Simulation summary

Q: What does r²SCAN give for Gd on In's site in zinc-blende InP in F-43m (neutral)?
A: The Gd self-force constant (same in all directions) is 10.0 eV/Å².